DFT results

| Compound | Method | Remark | Bond dissociation energy (BDE) at 0 K [eV] |
|---|---|---|---|
| gas-phase dissociation TiF2(NMe2)2 → TiF2(NMe2) + NMe2 | PBE0-D3(BJ)//ωB97X-D3(BJ) | not checked against measurements | 3.04 |
| the gas-phase dissociation WMe4 → WMe3 + CH3 | r2SCAN-D4//ωB97X-D3(BJ) | not checked against measurements | 2.88 |
| the gas-phase dissociation AlH(OH2) → Al(OH2) + H | PBE0-D3(BJ)//ωB97X-D3(BJ) | not checked against measurements; a structure keeps a stray imaginary mode | 2.91 |
| homolytic cleavage of the Ta–Cl bond in gaseous TaCl | r2SCAN-D4//ωB97X-D3(BJ) | not checked against measurements; a ground state's spin is unsure; an atom's spin-orbit lowering may be too small | 4.44 |
| splitting of a free CoOI molecule into neutral CoO and I fragments | PBE0-D3(BJ)//ωB97X-D3(BJ) | not checked against measurements | 2.93 |
| the gas-phase dissociation ZrCpH → ZrCp + H | B2GP-PLYP-D3(BJ)//ωB97X-D3(BJ) | not checked against measurements; a ground state's spin is unsure | 3.24 |
| the gas-phase dissociation SbH2(SH) → SbH(SH) + H | ωB97M-V//ωB97X-D3(BJ) | not checked against measurements | 2.64 |
| the gas-phase dissociation MoCl5(AsH3) → MoCl5 + AsH3 | r2SCAN-D4//ωB97X-D3(BJ) | not checked against measurements | 0.35 |
| gas-phase dissociation MoCl(OMe) → Mo(OMe) + Cl | r2SCAN-D4//ωB97X-D3(BJ) | not checked against measurements | 4.31 |
| gas-phase dissociation SiCl3(OPh) → SiCl3 + OPh | PBE0-D3(BJ)//ωB97X-D3(BJ) | not checked against measurements | 3.95 |
| splitting of a free AlHI molecule into neutral AlI and H fragments | B2GP-PLYP-D3(BJ)//ωB97X-D3(BJ) | not checked against measurements | 1.51 |
| the gas-phase dissociation OF2 → OF + F | CCSD(T)//ωB97X-D3(BJ) | not checked against measurements | 1.62 |